Calculated properties

compound, theory, conduction band offset (second layer relative to the first layer) [eV], valence band offset (first layer relative to the second layer) [eV], calculated energy gap of the first layer [eV], calculated energy gap of the second layer [eV]
In0.25Ga0.75Sb/In0.0625Al0.4375Ga0.5Sb on In0.125Al0.875Sb(001), HSE06+SOC, 0.494, 0.188, 0.323, 1.00